Calculated properties

| Crystal | Case | Theory | Remark | Isotropic hyperfine coupling a_iso of gallium-69 [MHz] | Principal ⁶⁹Ga hyperfine coupling constant of smallest magnitude [MHz] | ⁶⁹Ga hyperfine coupling Ayy (intermediate-magnitude principal value) [MHz] | Largest-magnitude principal component of the gallium-69 hyperfine interaction [MHz] |
|---|---|---|---|---|---|---|---|
| InGaZnO4 quenched into the amorphous state at 3 K ps⁻¹ | Ga atom (neighbours O at 1.82, 1.82 and 1.85 Å; nearest metal Ga at 2.90 Å; 2.4 Å from the defect) at an O vacancy holding one H (charge 0; as H on metal; the missing O was bonded to 1 In, 1 Ga and 1 Zn; nearest metals Zn at 1.7 Å, In at 2.0 Å, Ga at 2.4 Å, Ga at 3.4 Å and Ga at 3.6 Å) | DFT (r2SCAN) | not checked against measurements; a learned potential made the glass; this method's Ga and In couplings were 30 to 70% too small in two measured radicals; the isotropic part lacks core polarization; this form is never the stable one in HSE06 | 735 | 686 | 694 | 825 |